Relaxed structures from a DFT study of the reaction O-InMe2* + O3 → O-InMe(CH2-OOOH)* (oxidant's insertion; following O-H* + InMe3 → O-InMe2* + CH4; the grafted In is bonded to one O and one OH of the surface) on hydroxylated bixbyite In2O3(111), with 3.4 bridging OH per nm²

They can include metastable forms and reference structures, such as a clean host or a free molecule. Learned potentials proposed many of the starting structures, and made any amorphous part.

A slab (C2H17In49O81), relaxed in r2SCAN+rVV10 with the first 49 atoms held:
149
Lattice="14.3236 0 0 -7.1618 12.4046 0 0 0 27.5" pbc="T T F"
H 4.276 0.312 6.001
H 11.913 3.546 6
H 5.291 8.563 6
H 0.086 6.326 6.257
H -1.729 9.163 6.256
H 1.632 9.319 6.257
O 4.125 0.157 6.938
O 12.12 3.493 6.937
O 5.232 8.755 6.94
O -0.043 6.332 7.211
O 1.694 9.202 7.21
O -1.659 9.272 7.21
O 3.449 5.996 7.622
O -3.696 6.416 7.621
O 0.241 12.394 7.621
O 8.838 3.029 7.812
O 5.363 3.233 7.812
O 7.277 6.14 7.812
O 10.528 0.13 7.859
O 2.008 3.218 7.858
O 8.942 9.052 7.859
In -1.904 5.331 8.169
In 3.492 8.091 8.17
In -1.595 11.385 8.169
In 3.666 1.933 8.328
In 7.031 1.986 8.265
In 10.812 2.209 8.328
In 9.084 5.096 8.264
In 5.364 5.319 8.264
In 7 8.26 8.328
In -0.003 8.269 8.389
In 1.7 5.216 8.525
In -3.497 8.32 8.525
In 1.79 11.269 8.525
In 0.347 2.245 8.673
In -5.394 10.978 8.673
In 5.04 11.583 8.672
O 1.87 0.644 8.817
O 12.826 1.298 8.816
O 6.782 10.46 8.818
O -0.257 4.351 9.133
O 3.517 10.007 9.134
O -3.268 10.448 9.133
O 5.279 0.783 9.196
O 11.002 4.181 9.196
O 5.198 7.437 9.195
O -1.653 7.294 9.305
O 1.667 7.327 9.305
O -0.021 10.185 9.306
O 7.333 2.238 10.323
O 5.45 4.937 10.322
O 8.716 5.181 10.328
O 10.548 1.838 10.55
O 3.468 2.351 10.523
O 7.446 8.203 10.519
O 1.939 4.893 10.687
O -3.914 8.27 10.701
O 1.965 11.653 10.701
O 0.297 2.037 10.846
O -5.536 11.132 10.84
O 5.264 11.649 10.851
In 2.048 0.867 11.175
In 5.387 1.317 11.18
In 12.552 1.358 11.153
In 10.482 4.024 11.206
In 5.56 7.075 11.209
In 6.904 10.188 11.159
In 7.152 4.107 11.348
In 0.003 4.163 11.318
In -3.541 10.336 11.32
In 3.566 10.322 11.326
In 8.879 6.972 11.44
In 8.768 1.18 11.518
In 3.809 4.229 11.46
In 1.786 6.937 11.463
In -2.073 7.392 11.464
In 0.283 10.481 11.457
O -0.303 6.262 11.782
O 1.892 9.02 11.796
O -1.581 9.536 11.786
O -1.938 3.424 11.936
O 5.214 9.056 11.942
O -3.262 12.395 11.949
O 6.866 0.099 12.057
O 3.778 6.406 12.114
O 10.732 5.923 12.169
O 5.593 3.044 12.382
O 8.874 3.258 12.385
O 7.003 6.003 12.362
O 1.639 0.954 13.316
O 12.699 0.976 13.271
O 7.292 10.427 13.281
O 0.276 3.982 13.49
O 3.32 4.067 13.464
O 8.942 7.476 13.488
O -3.812 10.179 13.49
O 3.557 10.664 13.487
O 9.092 0.757 13.632
O -1.966 7.578 13.674
O 0.401 10.359 13.72
O 1.522 6.98 13.759
In -0.339 6.109 13.995
In 2.078 9.088 14.038
In -1.675 9.639 14.021
In -1.646 3.091 14.1
In 5.376 9.493 14.091
In -3.69 12.336 14.106
In 7.142 0.084 14.176
In 7.165 12.363 14.232
In 3.503 6.06 14.315
In 10.988 0.177 14.416
In 7.274 6.145 14.439
In 10.67 6.308 14.367
In 1.874 2.937 14.476
In 8.974 2.91 14.459
In 5.184 3.159 14.451
In 8.844 9.342 14.458
O 3.88 8.123 14.69
O -1.966 5.08 14.81
O -1.82 11.618 14.784
O 7.022 2.134 14.884
O 8.979 5.007 14.877
O 5.462 5.207 14.911
O 7.004 8.208 14.931
O 3.652 1.83 15.044
O 10.926 2.313 14.964
O 5.601 11.348 15.285
O 0.038 1.947 15.389
O -5.426 11.379 15.419
O 2.2 4.799 15.679
O -4.198 8.016 15.692
O -0.62 8.505 15.708
O 1.475 9.167 16.237
H -0.118 1.93 16.342
H -5.369 11.495 16.373
O 3.115 12.106 16.404
H -3.655 8.249 16.45
H 2.26 4.851 16.636
O 0.196 9.202 16.561
H 10.018 0.536 16.811
In 4.935 11.323 17.335
H 5.549 8.691 17.398
H 3.787 8.878 17.37
H 12.552 1.579 17.628
C 4.708 9.246 17.819
H -0.284 0.707 18.111
C 12.948 0.725 18.182
H 4.682 9.091 18.897
H 12.692 0.852 19.234

A slab (C2H17In49O81), relaxed in r2SCAN+rVV10 with the first 49 atoms held:
149
Lattice="14.3236 0 0 -7.1618 12.4046 0 0 0 27.5" pbc="T T F"
H 4.276 0.312 6.001
H 11.913 3.546 6
H 5.291 8.563 6
H 0.086 6.326 6.257
H -1.729 9.163 6.256
H 1.632 9.319 6.257
O 4.125 0.157 6.938
O 12.12 3.493 6.937
O 5.232 8.755 6.94
O -0.043 6.332 7.211
O 1.694 9.202 7.21
O -1.659 9.272 7.21
O 3.449 5.996 7.622
O -3.696 6.416 7.621
O 0.241 12.394 7.621
O 8.838 3.029 7.812
O 5.363 3.233 7.812
O 7.277 6.14 7.812
O 10.528 0.13 7.859
O 2.008 3.218 7.858
O 8.942 9.052 7.859
In -1.904 5.331 8.169
In 3.492 8.091 8.17
In -1.595 11.385 8.169
In 3.666 1.933 8.328
In 7.031 1.986 8.265
In 10.812 2.209 8.328
In 9.084 5.096 8.264
In 5.364 5.319 8.264
In 7 8.26 8.328
In -0.003 8.269 8.389
In 1.7 5.216 8.525
In -3.497 8.32 8.525
In 1.79 11.269 8.525
In 0.347 2.245 8.673
In -5.394 10.978 8.673
In 5.04 11.583 8.672
O 1.87 0.644 8.817
O 12.826 1.298 8.816
O 6.782 10.46 8.818
O -0.257 4.351 9.133
O 3.517 10.007 9.134
O -3.268 10.448 9.133
O 5.279 0.783 9.196
O 11.002 4.181 9.196
O 5.198 7.437 9.195
O -1.653 7.294 9.305
O 1.667 7.327 9.305
O -0.021 10.185 9.306
O 7.331 2.228 10.337
O 5.455 4.94 10.326
O 8.724 5.184 10.34
O 3.474 2.353 10.523
O 7.451 8.204 10.522
O 10.542 1.831 10.552
O 1.943 4.89 10.684
O -3.908 8.27 10.689
O 1.956 11.65 10.713
O 0.3 2.03 10.838
O -5.553 11.143 10.831
O 5.258 11.647 10.848
In 12.55 1.353 11.147
In 2.052 0.871 11.167
In 5.39 1.313 11.185
In 10.497 4.03 11.209
In 5.568 7.079 11.212
In 6.893 10.179 11.164
In 0.005 4.151 11.304
In -3.585 10.333 11.303
In 3.573 10.329 11.33
In 7.16 4.117 11.365
In 0.268 10.474 11.447
In 8.771 1.179 11.542
In 3.815 4.233 11.46
In 1.788 6.936 11.458
In 8.903 6.974 11.465
In -2.062 7.382 11.454
O -0.287 6.26 11.772
O 1.879 9.03 11.789
O -1.608 9.533 11.761
O -1.923 3.4 11.925
O -3.263 12.39 11.95
O 5.198 9.05 11.963
O 6.859 0.071 12.088
O 10.838 5.911 12.131
O 3.766 6.424 12.118
O 5.596 3.043 12.384
O 8.886 3.253 12.395
O 6.998 6.017 12.375
O 1.631 0.973 13.304
O 12.686 0.974 13.271
O 7.267 10.45 13.264
O 0.279 3.966 13.473
O 3.317 4.084 13.463
O 9.032 7.461 13.468
O -3.884 10.183 13.462
O 3.55 10.674 13.501
O 9.07 0.736 13.669
O 1.498 6.996 13.799
O -1.863 7.615 13.78
O 0.32 10.253 13.763
In -1.807 9.671 13.941
In -0.329 6.047 13.959
In 2.094 9.098 13.997
In -1.662 3.082 14.087
In 5.393 9.458 14.143
In -3.732 12.338 14.105
In 7.11 0.084 14.208
In 7.161 12.363 14.216
In 3.506 6.074 14.325
In 10.66 6.331 14.326
In 10.99 0.183 14.422
In 1.879 2.936 14.468
In 8.946 2.95 14.477
In 5.188 3.198 14.451
In 7.281 6.291 14.451
In 8.761 9.281 14.454
O 3.825 8.14 14.728
O -1.983 5.072 14.783
O -1.859 11.597 14.792
O 7.003 2.138 14.893
O 8.951 5.038 14.894
O 5.467 5.247 14.895
O 3.661 1.838 15.029
O 10.902 2.315 14.962
O 6.937 8.292 15.057
O 5.587 11.372 15.292
O 0.028 1.956 15.378
O -5.444 11.398 15.398
O 2.178 4.795 15.682
O -4.064 8.133 15.676
O 1.23 11.281 16.02
H -0.108 1.936 16.333
O 1.3 9.121 16.274
H -5.377 11.523 16.35
O 3.305 12.27 16.546
H 2.276 4.81 16.638
H -4.161 8.012 16.625
O 0.836 10.271 16.689
H 10.195 0.72 16.902
H 3.667 9.05 17.363
In 5.105 11.326 17.362
H 5.381 8.637 17.469
H 12.836 1.532 17.881
C 4.606 9.299 17.858
H 0.025 0.588 18.018
C 13.285 0.614 18.266
H 4.509 9.161 18.934
H 13.193 0.611 19.351

A slab (C2H17In49O81), relaxed in r2SCAN+rVV10 with the first 49 atoms held:
149
Lattice="14.3236 0 0 -7.1618 12.4046 0 0 0 27.5" pbc="T T F"
H 4.276 0.312 6.001
H 11.913 3.546 6
H 5.291 8.563 6
H 0.086 6.326 6.257
H -1.729 9.163 6.256
H 1.632 9.319 6.257
O 4.125 0.157 6.938
O 12.12 3.493 6.937
O 5.232 8.755 6.94
O -0.043 6.332 7.211
O 1.694 9.202 7.21
O -1.659 9.272 7.21
O 3.449 5.996 7.622
O -3.696 6.416 7.621
O 0.241 12.394 7.621
O 8.838 3.029 7.812
O 5.363 3.233 7.812
O 7.277 6.14 7.812
O 10.528 0.13 7.859
O 2.008 3.218 7.858
O 8.942 9.052 7.859
In -1.904 5.331 8.169
In 3.492 8.091 8.17
In -1.595 11.385 8.169
In 3.666 1.933 8.328
In 7.031 1.986 8.265
In 10.812 2.209 8.328
In 9.084 5.096 8.264
In 5.364 5.319 8.264
In 7 8.26 8.328
In -0.003 8.269 8.389
In 1.7 5.216 8.525
In -3.497 8.32 8.525
In 1.79 11.269 8.525
In 0.347 2.245 8.673
In -5.394 10.978 8.673
In 5.04 11.583 8.672
O 1.87 0.644 8.817
O 12.826 1.298 8.816
O 6.782 10.46 8.818
O -0.257 4.351 9.133
O 3.517 10.007 9.134
O -3.268 10.448 9.133
O 5.279 0.783 9.196
O 11.002 4.181 9.196
O 5.198 7.437 9.195
O -1.653 7.294 9.305
O 1.667 7.327 9.305
O -0.021 10.185 9.306
O 5.455 4.932 10.331
O 8.717 5.178 10.338
O 7.321 2.212 10.358
O 3.491 2.35 10.529
O 7.451 8.2 10.522
O 10.533 1.832 10.56
O 1.937 4.892 10.677
O -3.908 8.267 10.684
O 1.943 11.657 10.71
O 0.301 2.033 10.837
O -5.555 11.144 10.826
O 5.263 11.647 10.836
In 2.052 0.872 11.165
In 5.412 1.285 11.211
In 12.545 1.349 11.152
In 10.501 4.032 11.203
In 5.569 7.084 11.216
In 6.893 10.179 11.165
In 0.001 4.15 11.299
In -3.588 10.331 11.301
In 3.576 10.334 11.307
In 7.158 4.111 11.376
In 3.806 4.236 11.438
In 1.778 6.939 11.448
In 0.258 10.477 11.447
In 8.904 6.971 11.462
In -2.063 7.386 11.45
In 8.766 1.175 11.574
O -0.288 6.26 11.766
O 1.863 9.034 11.77
O -1.603 9.535 11.776
O -1.923 3.4 11.924
O -3.269 12.389 11.937
O 5.198 9.048 11.964
O 10.835 5.914 12.124
O 3.757 6.438 12.112
O 6.88 0.047 12.176
O 5.617 3.021 12.431
O 8.894 3.277 12.405
O 6.993 6.01 12.376
O 1.623 0.975 13.305
O 12.681 0.969 13.266
O 7.262 10.456 13.257
O 3.259 4.112 13.428
O -3.909 10.172 13.436
O 3.543 10.699 13.43
O 0.278 3.972 13.469
O 9.026 7.457 13.467
O 9.055 0.832 13.702
O 1.487 7.006 13.802
O -1.867 7.608 13.768
In -0.339 6.047 13.948
In 2.124 9.113 13.949
O 0.344 10.172 13.888
In -1.84 9.657 13.96
In -1.635 3.067 14.086
In 5.388 9.491 14.148
In -3.739 12.342 14.093
In 7.148 12.36 14.229
In 3.47 6.12 14.318
In -3.657 6.35 14.324
In 0.07 12.283 14.332
In 5.042 3.304 14.432
In 7.28 6.298 14.447
In 8.749 9.288 14.443
In 10.972 0.167 14.456
In 1.85 2.932 14.471
In 9.106 3 14.471
O -1.888 11.591 14.727
O -1.99 5.066 14.766
O 3.798 8.187 14.754
O 6.994 2.408 14.927
O 8.969 5.058 14.904
O 5.421 5.313 14.883
O 3.641 1.861 15.026
O 10.977 2.291 15.014
O 6.927 8.295 15.036
O 5.583 11.377 15.295
O 0.023 1.961 15.383
O -5.439 11.403 15.386
O 2.211 4.788 15.678
O -4.042 8.165 15.651
H -0.164 1.944 16.331
H -5.38 11.521 16.34
O 3.067 11.719 16.266
O 7.703 0.097 16.412
O 7.235 2.31 16.461
H 2.29 4.813 16.636
H -4.096 8.073 16.607
H 2.278 12.158 16.635
O 6.791 1.097 16.86
In 4.889 11.28 17.348
H 12.321 1.564 17.443
H 5.633 8.678 17.363
H 3.88 8.793 17.551
C 4.832 9.203 17.885
C 12.72 0.791 18.105
H 13.813 0.834 18.128
H 4.939 9.059 18.96
H 12.364 0.989 19.115

A slab (C2H17In49O81), relaxed in r2SCAN+rVV10 with the first 49 atoms held:
149
Lattice="14.3236 0 0 -7.1618 12.4046 0 0 0 27.5" pbc="T T F"
H 4.276 0.312 6.001
H 11.913 3.546 6
H 5.291 8.563 6
H 0.086 6.326 6.257
H -1.729 9.163 6.256
H 1.632 9.319 6.257
O 4.125 0.157 6.938
O 12.12 3.493 6.937
O 5.232 8.755 6.94
O -0.043 6.332 7.211
O 1.694 9.202 7.21
O -1.659 9.272 7.21
O 3.449 5.996 7.622
O -3.696 6.416 7.621
O 0.241 12.394 7.621
O 8.838 3.029 7.812
O 5.363 3.233 7.812
O 7.277 6.14 7.812
O 10.528 0.13 7.859
O 2.008 3.218 7.858
O 8.942 9.052 7.859
In -1.904 5.331 8.169
In 3.492 8.091 8.17
In -1.595 11.385 8.169
In 3.666 1.933 8.328
In 7.031 1.986 8.265
In 10.812 2.209 8.328
In 9.084 5.096 8.264
In 5.364 5.319 8.264
In 7 8.26 8.328
In -0.003 8.269 8.389
In 1.7 5.216 8.525
In -3.497 8.32 8.525
In 1.79 11.269 8.525
In 0.347 2.245 8.673
In -5.394 10.978 8.673
In 5.04 11.583 8.672
O 1.87 0.644 8.817
O 12.826 1.298 8.816
O 6.782 10.46 8.818
O -0.257 4.351 9.133
O 3.517 10.007 9.134
O -3.268 10.448 9.133
O 5.279 0.783 9.196
O 11.002 4.181 9.196
O 5.198 7.437 9.195
O -1.653 7.294 9.305
O 1.667 7.327 9.305
O -0.021 10.185 9.306
O 7.324 2.227 10.339
O 5.444 4.941 10.33
O 8.723 5.19 10.338
O 10.541 1.833 10.547
O 3.475 2.35 10.527
O 7.45 8.205 10.522
O 1.942 4.888 10.688
O -3.902 8.275 10.691
O 1.955 11.653 10.706
O 0.298 2.031 10.839
O -5.55 11.142 10.834
O 5.263 11.646 10.843
In 12.547 1.353 11.15
In 2.047 0.873 11.173
In 5.389 1.308 11.186
In 10.497 4.036 11.209
In 5.563 7.078 11.215
In 6.895 10.179 11.172
In -0.002 4.151 11.304
In -3.579 10.332 11.308
In 3.58 10.333 11.316
In 7.16 4.121 11.359
In 0.267 10.482 11.437
In 8.771 1.183 11.534
In 3.809 4.226 11.472
In 1.779 6.931 11.454
In 8.903 6.98 11.466
In -2.062 7.389 11.459
O -0.292 6.263 11.768
O 1.862 9.033 11.774
O -1.591 9.54 11.785
O -1.929 3.402 11.924
O 5.196 9.044 11.967
O -3.268 12.39 11.951
O 6.852 0.054 12.086
O 10.835 5.92 12.132
O 3.757 6.417 12.135
O 5.6 3.041 12.383
O 8.883 3.262 12.391
O 6.994 6.016 12.374
O 1.636 0.989 13.316
O 12.675 0.976 13.265
O 7.263 10.464 13.269
O 0.27 3.979 13.466
O 3.322 4.057 13.484
O 9.026 7.47 13.467
O -3.875 10.17 13.465
O 3.552 10.677 13.463
O 9.057 0.744 13.642
O 1.486 7.005 13.795
O -1.86 7.623 13.79
In 2.104 9.105 13.945
O 0.362 10.265 13.904
In -0.341 6.044 13.957
In -1.783 9.678 13.965
In -1.677 3.078 14.093
In -3.754 12.316 14.096
In 7.124 0.076 14.205
In 5.382 9.483 14.154
In 7.143 12.374 14.234
In 3.487 6.08 14.336
In 10.652 6.339 14.331
In 10.965 0.18 14.425
In 5.222 3.224 14.445
In 7.28 6.306 14.449
In 1.843 2.951 14.5
In 8.951 2.956 14.474
In 8.753 9.289 14.462
O -1.998 5.073 14.778
O 3.787 8.165 14.754
O -1.863 11.621 14.771
O 7.009 2.137 14.9
O 8.94 5.044 14.889
O 5.455 5.268 14.896
O 3.679 1.849 15.015
O 10.89 2.308 14.962
O 6.921 8.301 15.043
O 5.555 11.389 15.296
O -0.006 1.974 15.352
O -5.446 11.41 15.382
O 2.14 4.828 15.668
O -4.082 8.131 15.68
H -0.048 1.965 16.317
H -5.332 11.621 16.317
O 3.026 12.014 16.374
H 2.23 4.778 16.624
H -4.171 8.017 16.63
H 9.832 0.398 16.799
O 3.32 0.921 17.118
H 4.126 8.789 17.075
In 4.901 11.361 17.346
O 1.942 2.557 17.533
H 12.451 1.633 17.559
O 3.071 1.973 17.793
C 4.627 9.307 17.894
H -0.383 0.809 18.106
H 5.593 8.832 18.063
C 12.848 0.805 18.152
H 4.027 9.231 18.801
H 12.563 0.956 19.193

A slab (C2H17In49O78), relaxed in r2SCAN+rVV10 with the first 49 atoms held:
146
Lattice="14.3236 0 0 -7.1618 12.4046 0 0 0 27.5" pbc="T T F"
H 4.276 0.312 6.001
H 11.913 3.546 6
H 5.291 8.563 6
H 0.086 6.326 6.257
H -1.729 9.163 6.256
H 1.632 9.319 6.257
O 4.125 0.157 6.938
O 12.12 3.493 6.937
O 5.232 8.755 6.94
O -0.043 6.332 7.211
O 1.694 9.202 7.21
O -1.659 9.272 7.21
O 3.449 5.996 7.622
O -3.696 6.416 7.621
O 0.241 12.394 7.621
O 8.838 3.029 7.812
O 5.363 3.233 7.812
O 7.277 6.14 7.812
O 10.528 0.13 7.859
O 2.008 3.218 7.858
O 8.942 9.052 7.859
In -1.904 5.331 8.169
In 3.492 8.091 8.17
In -1.595 11.385 8.169
In 3.666 1.933 8.328
In 7.031 1.986 8.265
In 10.812 2.209 8.328
In 9.084 5.096 8.264
In 5.364 5.319 8.264
In 7 8.26 8.328
In -0.003 8.269 8.389
In 1.7 5.216 8.525
In -3.497 8.32 8.525
In 1.79 11.269 8.525
In 0.347 2.245 8.673
In -5.394 10.978 8.673
In 5.04 11.583 8.672
O 1.87 0.644 8.817
O 12.826 1.298 8.816
O 6.782 10.46 8.818
O -0.257 4.351 9.133
O 3.517 10.007 9.134
O -3.268 10.448 9.133
O 5.279 0.783 9.196
O 11.002 4.181 9.196
O 5.198 7.437 9.195
O -1.653 7.294 9.305
O 1.667 7.327 9.305
O -0.021 10.185 9.306
O 7.324 2.227 10.339
O 5.448 4.94 10.329
O 8.723 5.187 10.339
O 10.542 1.833 10.547
O 3.473 2.351 10.525
O 7.452 8.205 10.521
O 1.941 4.889 10.685
O -3.901 8.276 10.693
O 1.956 11.652 10.706
O 0.299 2.031 10.838
O -5.55 11.14 10.833
O 5.263 11.647 10.843
In 12.548 1.353 11.149
In 2.047 0.87 11.173
In 5.387 1.309 11.188
In 10.497 4.035 11.209
In 5.566 7.08 11.213
In 6.895 10.179 11.17
In 0.002 4.148 11.305
In -3.579 10.335 11.313
In 3.579 10.331 11.315
In 7.158 4.118 11.367
In 0.267 10.481 11.438
In 8.77 1.183 11.532
In 3.812 4.23 11.464
In 1.781 6.931 11.453
In 8.904 6.978 11.463
In -2.061 7.389 11.459
O -0.291 6.26 11.771
O 1.86 9.033 11.774
O -1.591 9.539 11.787
O -1.927 3.402 11.924
O 5.198 9.046 11.965
O -3.268 12.392 11.954
O 6.853 0.053 12.086
O 10.837 5.918 12.131
O 3.759 6.433 12.125
O 5.595 3.039 12.388
O 8.885 3.26 12.393
O 6.995 6.017 12.373
O 1.62 0.971 13.311
O 12.676 0.975 13.268
O 7.259 10.458 13.271
O 0.273 3.966 13.474
O 3.311 4.086 13.465
O 9.028 7.466 13.465
O -3.874 10.182 13.473
O 3.554 10.673 13.463
O 9.06 0.744 13.639
O 1.486 7.001 13.802
O -1.861 7.621 13.792
In 2.104 9.101 13.944
O 0.364 10.263 13.901
In -0.34 6.04 13.956
In -1.783 9.679 13.966
In -1.674 3.074 14.089
In -3.739 12.338 14.111
In 7.127 0.075 14.205
In 5.382 9.474 14.152
In 7.142 12.367 14.234
In 3.494 6.078 14.328
In 10.653 6.336 14.329
In 10.964 0.178 14.419
In 7.275 6.294 14.449
In 1.872 2.935 14.469
In 8.948 2.951 14.476
In 5.187 3.195 14.455
In 8.755 9.286 14.453
O -1.995 5.068 14.779
O 3.788 8.162 14.756
O -1.853 11.614 14.784
O 7.007 2.131 14.899
O 8.943 5.041 14.891
O 5.455 5.251 14.892
O 3.655 1.841 15.032
O 10.894 2.303 14.968
O 6.922 8.293 15.044
O 5.553 11.388 15.298
O 0.016 1.961 15.383
O -5.452 11.398 15.4
O 2.165 4.801 15.684
O -4.085 8.127 15.685
H -0.152 1.945 16.333
H -5.392 11.516 16.354
O 3.011 11.995 16.365
H 2.287 4.799 16.637
H -4.202 7.993 16.629
H 9.812 0.376 16.79
H 3.83 8.86 17.31
In 4.879 11.347 17.337
H 12.401 1.621 17.53
H 5.571 8.744 17.55
C 4.672 9.278 17.86
H -0.446 0.822 18.154
C 12.785 0.808 18.152
H 4.52 9.146 18.931
H 12.454 0.976 19.177

A slab (C2H17In49O81), relaxed in r2SCAN+rVV10 with the first 49 atoms held:
149
Lattice="14.3236 0 0 -7.1618 12.4046 0 0 0 27.5" pbc="T T F"
H 4.276 0.312 6.001
H 11.913 3.546 6
H 5.291 8.563 6
H 0.086 6.326 6.257
H -1.729 9.163 6.256
H 1.632 9.319 6.257
O 4.125 0.157 6.938
O 12.12 3.493 6.937
O 5.232 8.755 6.94
O -0.043 6.332 7.211
O 1.694 9.202 7.21
O -1.659 9.272 7.21
O 3.449 5.996 7.622
O -3.696 6.416 7.621
O 0.241 12.394 7.621
O 8.838 3.029 7.812
O 5.363 3.233 7.812
O 7.277 6.14 7.812
O 10.528 0.13 7.859
O 2.008 3.218 7.858
O 8.942 9.052 7.859
In -1.904 5.331 8.169
In 3.492 8.091 8.17
In -1.595 11.385 8.169
In 3.666 1.933 8.328
In 7.031 1.986 8.265
In 10.812 2.209 8.328
In 9.084 5.096 8.264
In 5.364 5.319 8.264
In 7 8.26 8.328
In -0.003 8.269 8.389
In 1.7 5.216 8.525
In -3.497 8.32 8.525
In 1.79 11.269 8.525
In 0.347 2.245 8.673
In -5.394 10.978 8.673
In 5.04 11.583 8.672
O 1.87 0.644 8.817
O 12.826 1.298 8.816
O 6.782 10.46 8.818
O -0.257 4.351 9.133
O 3.517 10.007 9.134
O -3.268 10.448 9.133
O 5.279 0.783 9.196
O 11.002 4.181 9.196
O 5.198 7.437 9.195
O -1.653 7.294 9.305
O 1.667 7.327 9.305
O -0.021 10.185 9.306
O 7.318 2.233 10.338
O 5.422 4.939 10.336
O 8.725 5.196 10.336
O 10.536 1.837 10.544
O 3.477 2.354 10.542
O 7.45 8.205 10.523
O 1.944 4.886 10.698
O -3.898 8.27 10.691
O 1.947 11.666 10.699
O 0.299 2.025 10.844
O -5.547 11.149 10.837
O 5.261 11.642 10.833
In 12.542 1.352 11.142
In 2.051 0.881 11.194
In 5.384 1.316 11.183
In 10.501 4.038 11.212
In 5.557 7.066 11.213
In 6.896 10.181 11.161
In -0.001 4.145 11.314
In 7.158 4.131 11.343
In -3.578 10.325 11.302
In 3.574 10.342 11.302
In 0.263 10.49 11.435
In 8.766 1.191 11.534
In 3.791 4.221 11.522
In 1.768 6.936 11.453
In 8.904 6.984 11.472
In -2.056 7.379 11.464
O 1.866 9.05 11.747
O -0.301 6.247 11.77
O -1.59 9.535 11.786
O -1.93 3.396 11.932
O -3.26 12.378 11.946
O 5.188 9.038 11.951
O 6.845 0.066 12.085
O 10.826 5.922 12.137
O 3.757 6.401 12.153
O 5.596 3.058 12.377
O 8.878 3.264 12.387
O 6.995 6.017 12.376
O 12.654 0.946 13.236
O 7.257 10.479 13.256
O 1.696 1.018 13.359
O 3.547 10.688 13.446
O 0.281 3.975 13.472
O 9.024 7.482 13.475
O -3.88 10.153 13.462
O 9.047 0.739 13.645
O 3.332 4.03 13.578
O 1.477 7.06 13.719
O -1.845 7.612 13.797
In 2.101 9.125 13.92
O 0.363 10.283 13.889
In -0.305 6.03 13.983
In -1.773 9.661 13.966
In -1.674 3.072 14.107
In 5.383 9.476 14.107
In -3.756 12.262 14.076
In 7.106 0.088 14.201
In 7.152 12.397 14.223
In 3.467 6.117 14.343
In -3.659 6.345 14.336
In 10.964 0.191 14.397
In 5.286 3.292 14.429
In 7.296 6.329 14.449
In 8.961 2.967 14.471
In 8.745 9.304 14.476
In 1.805 2.998 14.629
O -1.991 5.073 14.778
O 3.78 8.2 14.77
O -1.862 11.594 14.776
O 7.025 2.156 14.898
O 8.946 5.053 14.889
O 5.461 5.322 14.909
O 3.887 1.763 15.011
O 10.883 2.302 14.961
O 6.912 8.32 15.046
O -0.125 1.946 15.297
O 5.539 11.359 15.27
O -5.462 11.418 15.389
O 1.961 5.099 15.6
O -4.083 8.136 15.678
H 3.73 1.714 16.033
H -0.117 1.661 16.242
H -5.568 11.64 16.327
O 3.111 12.069 16.423
H 2.074 5.029 16.554
H -4.13 8.049 16.634
H 9.982 0.471 16.862
O 2 2.616 16.855
H 4.627 8.5 17.184
In 4.893 11.164 17.242
O 3.036 1.951 17.323
O 0.027 0.395 17.46
C 4.643 9.179 18.037
C 13.377 0.415 18.312
H 12.707 1.29 18.331
H 3.701 9.127 18.579
H 5.47 8.937 18.7
H 6.362 12.337 19.289
